Computed values

an optimally tuned hybrid (PBE-based, with a spin-orbit correction) run on GaTaO4 in I41md finished: theoretical smallest vertical gap minus fundamental gap at the optimally tuned hybrid level = 0.00 eV
an optimally tuned hybrid (PBE-based, with a spin-orbit correction) run on O12 Sc6 W1 in R-3 finished: theoretical smallest vertical gap minus fundamental gap at the optimally tuned hybrid level = 0.07 eV
an optimally tuned hybrid (PBE-based, with a spin-orbit correction) run on Bi3SbS6 in P21/m finished: theoretical smallest vertical gap minus fundamental gap at the optimally tuned hybrid level = 0.08 eV
an optimally tuned hybrid (PBE-based, with a spin-orbit correction) run on Cs6RbSiAs7S15 in P-1 finished: theoretical smallest vertical gap minus fundamental gap at the optimally tuned hybrid level = 0.09 eV
an optimally tuned hybrid (PBE-based, with a spin-orbit correction) run on hafnon (hafnium silicate) finished: theoretical smallest vertical gap minus fundamental gap at the optimally tuned hybrid level = 0.40 eV
an optimally tuned hybrid (PBE-based, with a spin-orbit correction) run on As1 Ge1 Si11 in Cm finished: theoretical smallest vertical gap minus fundamental gap at the optimally tuned hybrid level = 0.11 eV
an optimally tuned hybrid (PBE-based, with a spin-orbit correction) run on Bi1 K3 Se3 in P2_13 finished: theoretical smallest vertical gap minus fundamental gap at the optimally tuned hybrid level = 0.00 eV
an optimally tuned hybrid (PBE-based, with a spin-orbit correction) run on Ba8 I1 Sb5 in I-4 finished: theoretical smallest vertical gap minus fundamental gap at the optimally tuned hybrid level = 0.00 eV
an optimally tuned hybrid (PBE-based, with a spin-orbit correction) run on Ac1 Cl1 O4 W1 in P2_1/c finished: theoretical smallest vertical gap minus fundamental gap at the optimally tuned hybrid level = 0.02 eV
an optimally tuned hybrid (PBE-based, with a spin-orbit correction) run on Zr2TiO6 in P42/mnm finished: theoretical smallest vertical gap minus fundamental gap at the optimally tuned hybrid level = 0.07 eV
an optimally tuned hybrid (PBE-based, with a spin-orbit correction) run on Ag2AlBSe4 in I-4 finished: theoretical smallest vertical gap minus fundamental gap at the optimally tuned hybrid level = 0.00 eV
an optimally tuned hybrid (PBE-based, with a spin-orbit correction) run on Al1 Li1 S4 Zn2 in Pmn2_1 finished: theoretical smallest vertical gap minus fundamental gap at the optimally tuned hybrid level = 0.00 eV
an optimally tuned hybrid (PBE-based) run on chromium trioxide in Ama2 finished: theoretical smallest vertical gap minus fundamental gap at the optimally tuned hybrid level = 0.08 eV, optimally tuned short-range exact-exchange fraction = 16.8 %, position variance ⟨r²⟩ − ⟨r⟩² of the tuning Wannier function = 1.01 Å²
an optimally tuned hybrid (PBE-based) run on C7 F5 N2 S2 in C2/c finished: theoretical smallest vertical gap minus fundamental gap at the optimally tuned hybrid level = 0.00 eV, optimally tuned short-range exact-exchange fraction = 38.8 %, position variance ⟨r²⟩ − ⟨r⟩² of the tuning Wannier function = 6.17 Å²
an optimally tuned hybrid (PBE-based, with a spin-orbit correction) run on Hf1 S5 Y2 in Pnma finished: theoretical smallest vertical gap minus fundamental gap at the optimally tuned hybrid level = 0.00 eV
an optimally tuned hybrid (PBE-based, with a spin-orbit correction) run on Ca1 O4 Rb1 V1 in P2_1/m finished: theoretical smallest vertical gap minus fundamental gap at the optimally tuned hybrid level = 0.00 eV
an optimally tuned hybrid (PBE-based, with a spin-orbit correction) run on Y2GeO5 in C2/c finished: theoretical smallest vertical gap minus fundamental gap at the optimally tuned hybrid level = 0.00 eV
an optimally tuned hybrid (PBE-based, with a spin-orbit correction) run on Cs1 Cu1 Se4 Y2 in Cmcm finished: theoretical smallest vertical gap minus fundamental gap at the optimally tuned hybrid level = 0.21 eV
an optimally tuned hybrid (PBE-based, with a spin-orbit correction) run on O3 Ti1 Tl2 in Pnma finished: theoretical smallest vertical gap minus fundamental gap at the optimally tuned hybrid level = 0.04 eV
an optimally tuned hybrid (PBE-based) run on K2S in Fm-3m finished: theoretical smallest vertical gap minus fundamental gap at the optimally tuned hybrid level = 0.20 eV, optimally tuned short-range exact-exchange fraction = 41.8 %, position variance ⟨r²⟩ − ⟨r⟩² of the tuning Wannier function = 2.27 Å²
an optimally tuned hybrid (PBE-based, with a spin-orbit correction) run on LiMg2AlTe4 in I-42m finished: theoretical smallest vertical gap minus fundamental gap at the optimally tuned hybrid level = 0.00 eV
an optimally tuned hybrid (PBE-based, with a spin-orbit correction) run on Os1 P4 Si2 in P1 finished: theoretical smallest vertical gap minus fundamental gap at the optimally tuned hybrid level = 0.75 eV
an optimally tuned hybrid (PBE-based, with a spin-orbit correction) run on In3AlS6 in R3 finished: theoretical smallest vertical gap minus fundamental gap at the optimally tuned hybrid level = 0.18 eV
an optimally tuned hybrid (PBE-based, with a spin-orbit correction) run on LiSr3AlSb2Se2 in P2/m finished: theoretical smallest vertical gap minus fundamental gap at the optimally tuned hybrid level = 0.10 eV